Within DFT (r2SCAN), interstitial H at the P core of the 90° Shockley partial in InP [F-43m] (Burgers vector 1/6⟨112⟩, line along ⟨110⟩, glide plane (111), core structure: glide set, with the double-period reconstruction, one defect per 16.7 Å of line) (remark: this method missed its lab check in Si; includes the potential of a charged line, which depends on the cell) is found to have a defect–dislocation binding energy at EF = EV + 0.49 eV, positive for attraction of 0.69 eV and a defect–dislocation binding energy at EF = EV + 1.03 eV, positive for attraction of 1.77 eV. Within DFT (r2SCAN), substitutional Ni on the Si site at the C core of the basal 30° Shockley partial dislocation in SiC [P63mc] (4H polytype, Burgers vector 1/3⟨1-100⟩, line along ⟨11-20⟩, glide plane (0001), core structure: glide set, with its core atoms paired along the line, one defect per 12.3 Å of line) (remark: this method missed its lab check in Si) is found to have a binding energy to the dislocation in charge state -1 (positive = attractive) of 1.27 eV and a binding energy to the dislocation in charge state 0 (positive = attractive) of 1.55 eV. Within r²SCAN on PBEsol geometries, Os_Ru at the prismatic ⟨a⟩ edge dislocation in Ru [P63/mmc] (Burgers vector b = 1/3⟨11-20⟩, dislocation line ∥ [0001], glide plane (1-100), defect spacing along the line 8.5 Å) (remark: this method missed its lab check in other metals) is found to have an Eb to the dislocation, positive if attractive of 0.04 eV. Interstitial B at the 1/2⟨110⟩ edge dislocation in Rh [Fm-3m] (Burgers vector 1/2⟨110⟩, line along ⟨112⟩, glide plane (111), one defect per 9.3 Å of line) was studied in r²SCAN on PBEsol geometries (remark: this method missed its lab check in other metals), where its Eb to the dislocation, positive if attractive equals 0.79 eV. Within r²SCAN on PBEsol geometries, Sn on Mo's site at the 1/2⟨111⟩ 71° mixed dislocation in Mo [Im-3m] (Burgers vector 1/2⟨111⟩, line along ⟨111⟩, glide plane (110), one defect per 8.1 Å of line) (remark: this method missed its lab check in other metals) is found to have an Eb to the dislocation, positive if attractive of 0.89 eV. Within DFT (PBEsol), S_Ir at the 60° 1/2⟨110⟩ dislocation in Ir [Fm-3m] (1/2⟨110⟩(111) slip system, dislocation line along ⟨110⟩, one defect every 8.1 Å along the dislocation) (remark: the same calculation in r2SCAN missed its lab check in other metals) is found to have an Eb to the dislocation, positive if attractive of 1.28 eV. Within RPBE on PBEsol geometries, hydrogen interstitial at an edge dislocation with Burgers vector b = 1/2⟨111⟩ in Nb [Im-3m] (1/2⟨111⟩(110) slip system, dislocation line along ⟨112⟩, one defect every 8.0 Å along the dislocation) (remark: the same calculation in r2SCAN missed its lab check in other metals) is found to have an Eb to the dislocation, positive if attractive of 0.16 eV. H interstitial at an a-type TED in GaN [P63mc] (Burgers vector 1/3⟨11-20⟩, line along [0001], glide plane (1-100), core structure: 5/7 ring, one defect per 10.4 Å of line) was studied in HSE06 on r²SCAN geometries (remark: the same calculation in r2SCAN missed its lab check in Si), where its binding energy to the dislocation, positive if they attract, Fermi level 51% of the way up the gap, charge 0 at the core and +1 in the bulk equals 2.45 eV, its binding energy to the dislocation in charge state +1 (positive = attractive) equals 2.41 eV and its binding energy to the dislocation in charge state -1 (positive = attractive) equals 4.36 eV. Within r²SCAN on PBEsol geometries, Ti_Pt at the 60° 1/2⟨110⟩ dislocation in Pt [Fm-3m] (1/2⟨110⟩(111) slip system, dislocation line along ⟨110⟩, one defect every 8.3 Å along the dislocation) (remark: this method missed its lab check in other metals; only the best place tried, as it's hardly bound or is repelled) is found to have an Eb to the dislocation, positive if attractive of -0.03 eV. Titanium replacing silicon at the Shockley partial of 30° character in Si [Fd-3m] (Burgers vector 1/6⟨112⟩, line along ⟨110⟩, glide plane (111), core structure: glide set, with its core atoms paired along the line, one defect per 15.4 Å of line) was studied in HSE06 on r²SCAN geometries (remark: the same calculation in r2SCAN missed its lab check), where its defect–dislocation binding energy at EF = EV + 0.16 eV, positive for attraction equals 0.97 eV and its defect–dislocation binding energy at EF = EV + 1.11 eV, positive for attraction equals 0.84 eV. Within r²SCAN on PBEsol geometries, Pd on Cu's site at the 1/2⟨110⟩ edge dislocation in Cu [Fm-3m] (Burgers vector 1/2⟨110⟩, line along ⟨112⟩, glide plane (111), one defect per 8.7 Å of line) (remark: this method missed its lab check) is found to have an Eb to the dislocation, positive if attractive of 0.17 eV. Within DFT (PBEsol), fluorine interstitial at an edge dislocation with Burgers vector b = 1/2⟨110⟩ in Al [Fm-3m] (1/2⟨110⟩(111) slip system, dislocation line along ⟨112⟩, one defect every 9.8 Å along the dislocation) (remark: the same calculation in r2SCAN missed its lab check) is found to have an Eb to the dislocation, positive if attractive of 0.57 eV. Copper replacing germanium at the Shockley partial of 30° character in Ge [Fd-3m] (Burgers vector 1/6⟨112⟩, line along ⟨110⟩, glide plane (111), core structure: glide set, with its core atoms paired along the line, one defect per 16.1 Å of line) was studied in DFT (r2SCAN) (remark: this method missed its lab check in Si), where its defect–dislocation binding energy at midgap EF, q = -1 at the core and q = -2 in the bulk, positive for attraction equals 1.07 eV and its binding energy to the dislocation in charge state -1 (positive = attractive) equals 0.99 eV. N-site O at an a+c mixed threading dislocation (TMD) in AlN [P63mc] (1/3⟨11-23⟩ dislocation on (1-100), line parallel to [0001], energetically preferred core among those found, defect–defect distance along the line 10.0 Å) was studied in HSE06 on r²SCAN geometries (remark: the same calculation in r2SCAN missed its lab check in Si; may not be converged with the cell's size), where its defect–dislocation binding energy at EF = EV + 1.35 eV, positive for attraction equals 1.66 eV and its defect–dislocation binding energy at EF = EV + 4.15 eV, positive for attraction equals 2.67 eV. Within HSE06 on r²SCAN geometries, Mg_Ga at the Ga core of the 30° Shockley partial dislocation in GaAs [F-43m] (Burgers vector 1/6⟨112⟩, line along ⟨110⟩, glide plane (111), core structure: glide set, with its core atoms paired along the line, one defect per 16.0 Å of line) (remark: the same calculation in r2SCAN missed its lab check in Si; includes the potential of a charged line, which depends on the cell) is found to have a binding energy to the dislocation in charge state -1 (positive = attractive) of 0.22 eV. Ta substituting for Co at the basal ⟨a⟩ edge dislocation in Co [P63/mmc] (b = 1/3⟨11-20⟩, line direction ⟨1-100⟩, slip plane (0001), one defect per 8.7 Å of dislocation line) was studied in RPBE (remark: the same calculation in r2SCAN missed its lab check in other metals), where its Eb to the dislocation, positive if attractive equals 0.40 eV. Within DFT (r2SCAN), interstitial Ni at the P core of the 30° Shockley partial in GaP [F-43m] (Burgers vector 1/6⟨112⟩, line along ⟨110⟩, glide plane (111), core structure: glide set, with its core atoms paired along the line, one defect per 15.4 Å of line) (remark: this method missed its lab check in Si; includes the potential of a charged line, which depends on the cell) is found to have a defect–dislocation binding energy at midgap EF, q = -1 at the core and q = 0 in the bulk, positive for attraction of 0.89 eV. Within RPBE on PBEsol geometries, fluorine interstitial at an edge dislocation with Burgers vector b = 1/2⟨110⟩ in Pd [Fm-3m] (1/2⟨110⟩(111) slip system, dislocation line along ⟨112⟩, one defect every 9.5 Å along the dislocation) (remark: the same calculation in r2SCAN missed its lab check) is found to have an Eb to the dislocation, positive if attractive of 1.48 eV. Al on W's site at the 1/2⟨111⟩ edge dislocation in W [Im-3m] (Burgers vector 1/2⟨111⟩, line along ⟨112⟩, glide plane (110), one defect per 7.7 Å of line) was studied in r²SCAN on PBEsol geometries (remark: this method missed its lab check), where its Eb to the dislocation, positive if attractive equals 0.83 eV. Within RPBE on PBEsol geometries, F interstitial at a prismatic ⟨a⟩ edge dislocation in Ti [P63/mmc] (Burgers vector b = 1/3⟨11-20⟩, dislocation line ∥ [0001], glide plane (1-100), defect spacing along the line 9.2 Å) (remark: the same calculation in r2SCAN missed its lab check in other metals) is found to have an Eb to the dislocation, positive if attractive of 0.29 eV. Ta-site Mg impurity at the screw dislocation (b = 1/2⟨111⟩) in Ta [Im-3m] (b = 1/2⟨111⟩, ξ ∥ ⟨111⟩, defect repeated periodically every 8.5 Å along the line) was studied in DFT (PBEsol) (remark: the same calculation in r2SCAN missed its lab check), where its Eb to the dislocation, positive if attractive equals 0.12 eV. Ag on Ni's site at the 1/2⟨110⟩ edge dislocation in Ni [Fm-3m] (Burgers vector 1/2⟨110⟩, line along ⟨112⟩, glide plane (111), one defect per 8.7 Å of line) was studied in r²SCAN on RPBE geometries (remark: this method missed its lab check), where its Eb to the dislocation, positive if attractive equals 0.61 eV. Nb_Au at the 60° 1/2⟨110⟩ dislocation in Au [Fm-3m] (1/2⟨110⟩(111) slip system, dislocation line along ⟨110⟩, one defect every 8.7 Å along the dislocation) was studied in r²SCAN on PBEsol geometries (remark: this method missed its lab check in other metals; only the best place tried, as it's hardly bound or is repelled), where its Eb to the dislocation, positive if attractive equals -0.07 eV.